Simulation summary

Crystal	Case	Functional	Remark	Result
C54-TiSi₂(111) surface step SiH₃CH₃(a) → SiH₂CH₃(a) + H(a) (Si-terminated, 1.7 C₆H₆/nm² preadsorbed)	surface cell area 1.82 nm²	harmonic transition-state theory on rev-vdW-DF2	this method missed its lab check on clean surfaces' barriers; an adsorbed state may be short-lived	lg(k_fwd/s⁻¹) at 200 °C 11.3; lg(k_fwd/s⁻¹) at 300 °C 11.5; lg(k_fwd/s⁻¹) at 400 °C 11.7
elementary step CH₃CHCHC* + * → CH₂CHCHC* + H* on Ir(100)	-	harmonic transition-state theory on optB88-vdW//rev-vdW-DF2	the same calculation in rev-vdW-DF2 missed its lab check on barriers	lg(k_fwd/s⁻¹) at 200 °C 6.9; lg(k_fwd/s⁻¹) at 300 °C 7.9; lg(k_fwd/s⁻¹) at 400 °C 8.6; log₁₀(k_−1/s⁻¹), reverse step, per site with θ = 1 for each reacting adsorbate, T = 300 °C 5.8
the reaction SiClI* → SiI* + Cl* on Mo/Si-terminated tetragonal MoSi2(110)	-	harmonic transition-state theory on RPBE//rev-vdW-DF2	-	lg(k_fwd/s⁻¹) at 200 °C 9.0; lg(k_fwd/s⁻¹) at 300 °C 9.6; lg(k_fwd/s⁻¹) at 400 °C 10.1; log₁₀(k_−1/s⁻¹), reverse step, per site with θ = 1 for each reacting adsorbate, T = 300 °C 7.5
dissociation CH₃CH₂OH* → CH₂CH₂OH* + H* on the Mo(110) surface precovered with 1.1 toluene molecules per nm²	surface cell area 1.75 nm²	harmonic transition-state theory on r2SCAN+rVV10//rev-vdW-DF2	the same calculation in rev-vdW-DF2 missed its lab check on clean surfaces' barriers	lg(k_fwd/s⁻¹) at 200 °C 5.6; lg(k_fwd/s⁻¹) at 300 °C 6.7; lg(k_fwd/s⁻¹) at 400 °C 7.5; log₁₀(k_−1/s⁻¹), reverse step, per site with θ = 1 for each reacting adsorbate, T = 300 °C 0.7
the reaction Ni(CH3N(CH3)CH2CHN(CH3)CH3)Cl2* → NiCl2* + CH3N(CH3)CH2CHN(CH3)CH3* on Al/Ni-terminated NiAl(110)	-	harmonic transition-state theory on optB88-vdW//rev-vdW-DF2	the same calculation in rev-vdW-DF2 missed its lab check on barriers	lg(k_fwd/s⁻¹) at 200 °C 10.8; lg(k_fwd/s⁻¹) at 300 °C 11.4; lg(k_fwd/s⁻¹) at 400 °C 11.8; log₁₀(k_−1/s⁻¹), reverse step, per site with θ = 1 for each reacting adsorbate, T = 300 °C 11.0
SiH₂F₂(a) → SiH₂F(a) + F(a) on the Si-terminated (110) face of Mo₅Si₃	-	harmonic transition-state theory on r2SCAN+rVV10//rev-vdW-DF2	the same calculation in rev-vdW-DF2 missed its lab check on barriers; it probably has a faster way to split	lg(k_fwd/s⁻¹) at 200 °C -2.9; lg(k_fwd/s⁻¹) at 300 °C -0.2; lg(k_fwd/s⁻¹) at 400 °C 1.7; log₁₀(k_−1/s⁻¹), reverse step, per site with θ = 1 for each reacting adsorbate, T = 300 °C 0.4; log10 γ at 300 °C, γ = reaction probability per gas-surface collision -5.0
the reaction Al(CH3)2Cl* + CuI* → Al(CH3)2ClI* + Cu* on Al/Cu-terminated θ-CuAl2(101)	-	harmonic transition-state theory on r2SCAN+rVV10//rev-vdW-DF2	the same calculation in rev-vdW-DF2 missed its lab check on barriers; only an estimate, as no saddle converged; further bonds break past the saddle	log10(kf/s⁻¹) at 200 °C, per site at unit coverages 3.6; log10(kf/s⁻¹) at 300 °C, per site at unit coverages 5.0; log10(kf/s⁻¹) at 400 °C, per site at unit coverages 6.0; log₁₀(k_−1/s⁻¹), reverse step, per site with θ = 1 for each reacting adsorbate, T = 300 °C 10.1
dissociation step *CH₃C(C)(CH₃)NH₂ → *CH₃C(C)CH₃ + *NH₂ on the (110) facet of W	-	harmonic transition-state theory on optB88-vdW//rev-vdW-DF2	the same calculation in rev-vdW-DF2 missed its lab check on barriers	lg(k_fwd/s⁻¹) at 200 °C 5.5; lg(k_fwd/s⁻¹) at 300 °C 6.9; lg(k_fwd/s⁻¹) at 400 °C 7.9; log₁₀(k_−1/s⁻¹), reverse step, per site with θ = 1 for each reacting adsorbate, T = 300 °C 0.2
reaction H2* + Cl* → HCl* + H* on Al-terminated D023-ZrAl3(110)	-	harmonic transition-state theory on r2SCAN+rVV10//rev-vdW-DF2	the same calculation in rev-vdW-DF2 missed its lab check on barriers; DFT didn't follow the whole path	log10(kf/s⁻¹) at 200 °C, per site at unit coverages -6.0; log10(kf/s⁻¹) at 300 °C, per site at unit coverages -3.3; log10(kf/s⁻¹) at 400 °C, per site at unit coverages -1.4; log₁₀(k_−1/s⁻¹), reverse step, per site with θ = 1 for each reacting adsorbate, T = 300 °C 10.3
the reaction SiBr* + H* → HBr* + Si* on Si-terminated ZrSi2(021) (axes c < a < b)	-	harmonic transition-state theory on RPBE//rev-vdW-DF2	only an estimate, as no saddle converged	log10(kf/s⁻¹) at 200 °C, per site at unit coverages -5.0; log10(kf/s⁻¹) at 300 °C, per site at unit coverages -1.9; log10(kf/s⁻¹) at 400 °C, per site at unit coverages 0.3; log₁₀(k_−1/s⁻¹), reverse step, per site with θ = 1 for each reacting adsorbate, T = 300 °C 12.2
the reaction Al(CH3CH(CH2)CH3)2Cl* → Al(CH3CH(CH2)CH3)2* + Cl* on Al/Ru-terminated RuAl(110)	-	harmonic transition-state theory on rev-vdW-DF2	this method missed its lab check on barriers	lg(k_fwd/s⁻¹) at 200 °C 9.6; lg(k_fwd/s⁻¹) at 300 °C 10.2; lg(k_fwd/s⁻¹) at 400 °C 10.6; log₁₀(k_−1/s⁻¹), reverse step, per site with θ = 1 for each reacting adsorbate, T = 300 °C 10.9; log10 γ at 300 °C, γ = reaction probability per gas-surface collision 0.0
I loss from TaI₅* to give TaI₄* and I* on the Si-terminated (101̄2) facet of TaSi₂ already carrying 7.9 Cl adatoms per nm²	surface cell area 1.53 nm²	harmonic transition-state theory on rev-vdW-DF2	this method missed its lab check on clean surfaces' barriers; the surface itself rearranges; the layer rearranges into a lower form than its reference; an adsorbed state may be short-lived; counts from the reactant's rearranged layer; the top may be too high, as its layer is in a higher form than the reactant's; may include a further rebuilding of the surface; only an estimate, as no saddle converged; may be too fast, as any rise to the separated fragments isn't counted	lg(k_fwd/s⁻¹) at 200 °C 3.7; lg(k_fwd/s⁻¹) at 300 °C 5.3; lg(k_fwd/s⁻¹) at 400 °C 6.3
surface step Si₂H₆* + F* → SiH₃SiH₂* + HF* on the Si/Ti-terminated (0001) face of Ti₅Si₃	-	harmonic transition-state theory on r2SCAN+rVV10//rev-vdW-DF2	the same calculation in rev-vdW-DF2 missed its lab check on barriers; run without spin, with rev-vdW-DF2's change with spin added; the program warned about an electronic state; a much lower path may exist	log10(kf/s⁻¹) at 200 °C, per site at unit coverages -18.9; log10(kf/s⁻¹) at 300 °C, per site at unit coverages -13.2; log10(kf/s⁻¹) at 400 °C, per site at unit coverages -9.1; log₁₀(k_−1/s⁻¹), reverse step, per site with θ = 1 for each reacting adsorbate, T = 300 °C 5.4
H loss from Ta(NH₂)I₅* to give Ta(NH)I₅* and H* on the N-terminated (101̄1) facet of epsilon-TaN	-	harmonic transition-state theory on RPBE//rev-vdW-DF2	only an estimate, as no saddle converged	lg(k_fwd/s⁻¹) at 200 °C 9.5; lg(k_fwd/s⁻¹) at 300 °C 10.0; lg(k_fwd/s⁻¹) at 400 °C 10.4
dissociation of adsorbed HCl into adsorbed Cl and H on the Si-terminated (112) surface of tetragonal WSi₂ at an initial fluorine coverage of 12.1 atoms/nm²	surface cell area 1.24 nm²	harmonic transition-state theory on r2SCAN+rVV10//rev-vdW-DF2	the same calculation in rev-vdW-DF2 missed its lab check on clean surfaces' barriers; the surface itself rearranges; the layer has a lower arrangement that the search missed; the layer rearranges into a higher form than its reference, and a lower one may exist; the search may have missed a lower arrangement of the layer; may include a further rebuilding of the surface; the saddle is mainly another motion than the bond's breaking	lg(k_fwd/s⁻¹) at 200 °C 1.9; lg(k_fwd/s⁻¹) at 300 °C 3.6; lg(k_fwd/s⁻¹) at 400 °C 4.8
dissociation of SiFI* into SiI* and F* on the Si-terminated HfSi(210) surface (lattice parameters b < c < a)	-	harmonic transition-state theory on r2SCAN+rVV10//rev-vdW-DF2	the same calculation in rev-vdW-DF2 missed its lab check on barriers	lg(k_fwd/s⁻¹) at 200 °C 8.1; lg(k_fwd/s⁻¹) at 300 °C 8.9; lg(k_fwd/s⁻¹) at 400 °C 9.5; log₁₀(k_−1/s⁻¹), reverse step, per site with θ = 1 for each reacting adsorbate, T = 300 °C 7.0
reaction IrCl(CO)3* → IrCl(CO)2* + CO* on Si-terminated IrSi(011) (axes b < a < c) precovered with 7.6 Cl per nm²	surface cell area 1.57 nm²	harmonic transition-state theory on RPBE//rev-vdW-DF2	a bond is so stretched that an adsorbate may be little more than its pieces; the layer rearranges into a higher form than its reference, and a lower one may exist; an adsorbed state may be short-lived; it may split as it lands; may be too fast, as any rise to the separated fragments isn't counted; the reactant is unbound in this method, so this means little	lg(k_fwd/s⁻¹) at 200 °C 7.3; lg(k_fwd/s⁻¹) at 300 °C 8.2; lg(k_fwd/s⁻¹) at 400 °C 8.8
Ni(CH₂CHCH₂)* + H* → Ni* + CH₃CHCH₂* on the aluminum-terminated (101̄1) surface of Ni₂Al₃	-	harmonic transition-state theory on optB88-vdW//rev-vdW-DF2	the same calculation in rev-vdW-DF2 missed its lab check on barriers; the surface itself rearranges; the saddle is only one stage's, and another may be higher; DFT didn't follow the whole path	log10(kf/s⁻¹) at 200 °C, per site at unit coverages -2.2; log10(kf/s⁻¹) at 300 °C, per site at unit coverages 0.3; log10(kf/s⁻¹) at 400 °C, per site at unit coverages 2.0
surface reaction HCOOH(ad) → COOH(ad) + H(ad) on ethylbenzene-modified Ru(101̄5) (1.8 molecules nm⁻²)	1.69 nm² cell, PhEt: ethylbenzene	harmonic transition-state theory on rev-vdW-DF2	this method missed its lab check on clean surfaces' barriers; an adsorbed state may be short-lived; the saddle is mainly another motion than the bond's breaking	lg(k_fwd/s⁻¹) at 200 °C 11.9; lg(k_fwd/s⁻¹) at 300 °C 12.1; lg(k_fwd/s⁻¹) at 400 °C 12.2
surface step RhO(acac)* → RhO* + acac* on the Rh(100) surface	acac: acetylacetonate	harmonic transition-state theory on r2SCAN+rVV10//rev-vdW-DF2	the same calculation in rev-vdW-DF2 missed its lab check on barriers	lg(k_fwd/s⁻¹) at 200 °C 5.7; lg(k_fwd/s⁻¹) at 300 °C 6.9; lg(k_fwd/s⁻¹) at 400 °C 7.8; log₁₀(k_−1/s⁻¹), reverse step, per site with θ = 1 for each reacting adsorbate, T = 300 °C 9.6
the reaction Si2H6* → SiH3SiH2* + H* on Si-terminated PtSi(011) (axes b < a < c) precovered with 3.8 CH3 per nm²	1.58 nm² cell	harmonic transition-state theory on r2SCAN+rVV10//rev-vdW-DF2	the same calculation in rev-vdW-DF2 missed its lab check on clean surfaces' barriers	lg(k_fwd/s⁻¹) at 200 °C 10.0; lg(k_fwd/s⁻¹) at 300 °C 10.3; lg(k_fwd/s⁻¹) at 400 °C 10.5; log₁₀(k_−1/s⁻¹), reverse step, per site with θ = 1 for each reacting adsorbate, T = 300 °C -2.4
the reaction NiO(tmeda)* → Ni(tmeda)* + O* on Ni(111)	tmeda: tetramethylethylenediamine	harmonic transition-state theory on optB88-vdW//rev-vdW-DF2	the same calculation in rev-vdW-DF2 missed its lab check on barriers; the saddle has no imaginary mode on a rigid slab	lg(k_fwd/s⁻¹) at 200 °C 12.4; lg(k_fwd/s⁻¹) at 300 °C 12.4; lg(k_fwd/s⁻¹) at 400 °C 12.5; log₁₀(k_−1/s⁻¹), reverse step, per site with θ = 1 for each reacting adsorbate, T = 300 °C 12.0
reaction Ni(iPr-dad)2* → Ni(CH3CH(CH3)NCHCHNC(CH3)CH3)(iPr-dad)* + H* on Ni/Si-terminated NiSi(111) precovered with 3.9 I per nm²	1.54 nm² cell, iPr-dad: 1,4-diisopropyl-1,4-diazabutadiene	harmonic transition-state theory on rev-vdW-DF2	this method missed its lab check on clean surfaces' barriers; may be too fast, as any rise to the separated fragments isn't counted	lg(k_fwd/s⁻¹) at 200 °C 6.6; lg(k_fwd/s⁻¹) at 300 °C 7.4; lg(k_fwd/s⁻¹) at 400 °C 8.0
the reaction NiCp(NO)* → Ni(Cp)* + NO* on Si-terminated NiSi2(111) precovered with 5.2 CH3 per nm²	1.15 nm² cell	harmonic transition-state theory on optB88-vdW//rev-vdW-DF2	the same calculation in rev-vdW-DF2 missed its lab check on clean surfaces' barriers; may be too fast, as any rise to the separated fragments isn't counted	lg(k_fwd/s⁻¹) at 200 °C 7.4; lg(k_fwd/s⁻¹) at 300 °C 8.5; lg(k_fwd/s⁻¹) at 400 °C 9.3; log10 of the reactive uptake coefficient at 300 °C, excluding site blocking by the layer 0.0
bond cleavage in SiH₃Cl* yielding SiH₂Cl* and H* on the Co/Si-terminated (100) facet of CoSi decorated with Si adatoms at 13.7 nm⁻²	surface cell area 1.17 nm²	harmonic transition-state theory on rev-vdW-DF2	this method missed its lab check on clean surfaces' barriers	lg(k_fwd/s⁻¹) at 200 °C 6.1; lg(k_fwd/s⁻¹) at 300 °C 7.0; lg(k_fwd/s⁻¹) at 400 °C 7.6; log₁₀(k_−1/s⁻¹), reverse step, per site with θ = 1 for each reacting adsorbate, T = 300 °C -0.5; log10 γ at 300 °C, γ = reaction probability per gas-surface collision -5.1
the reaction ScCp3* + H* → ScCp2* + CpH* on Al/Sc-terminated Al3Sc(111) precovered with 6.9 H per nm²	2.03 nm² cell	harmonic transition-state theory on rev-vdW-DF2	this method missed its lab check on clean surfaces' barriers; the surface itself rearranges; the search may have missed a lower arrangement of the layer; a lower path, on which other bonds change too, may exist; only an estimate, as no saddle converged; may be too fast, as any rise to the separated fragments isn't counted	log10(kf/s⁻¹) at 200 °C, per site at unit coverages -7.8; log10(kf/s⁻¹) at 300 °C, per site at unit coverages -4.0; log10(kf/s⁻¹) at 400 °C, per site at unit coverages -1.3
reaction Al(N(CH3)2)2(iPr-amd)* → Al(N(CH3)2)2* + iPr-amd* on Al/Cu-terminated η2-CuAl(001) (axes b < c < a)	iPr-amd: N,N'-diisopropylacetamidinate	harmonic transition-state theory on r2SCAN+rVV10//rev-vdW-DF2	the same calculation in rev-vdW-DF2 missed its lab check on barriers; DFT didn't follow the whole path	lg(k_fwd/s⁻¹) at 200 °C -3.3; lg(k_fwd/s⁻¹) at 300 °C -0.7; lg(k_fwd/s⁻¹) at 400 °C 1.2; log₁₀(k_−1/s⁻¹), reverse step, per site with θ = 1 for each reacting adsorbate, T = 300 °C -7.0; log10 γ at 300 °C, γ = reaction probability per gas-surface collision 0.0
dissociation step *CH₃N(C)CH₂CN(CH)CH₃ → *CH₃N(C)CH₂CNCH₃ + *CH on the (0001) facet of Co	-	harmonic transition-state theory on optB88-vdW//rev-vdW-DF2	the same calculation in rev-vdW-DF2 missed its lab check on barriers	lg(k_fwd/s⁻¹) at 200 °C 8.1; lg(k_fwd/s⁻¹) at 300 °C 9.0; lg(k_fwd/s⁻¹) at 400 °C 9.7; log₁₀(k_−1/s⁻¹), reverse step, per site with θ = 1 for each reacting adsorbate, T = 300 °C 0.2
reaction Hf(CH3O)(MeCp)2(NH2)* → Hf(MeCp)2(NH2)* + CH3O* on Hf/N-terminated HfN(100)	-	harmonic transition-state theory on optB88-vdW//rev-vdW-DF2	the same calculation in rev-vdW-DF2 missed its lab check on barriers	lg(k_fwd/s⁻¹) at 200 °C -0.8; lg(k_fwd/s⁻¹) at 300 °C 1.6; lg(k_fwd/s⁻¹) at 400 °C 3.2; log₁₀(k_−1/s⁻¹), reverse step, per site with θ = 1 for each reacting adsorbate, T = 300 °C 4.2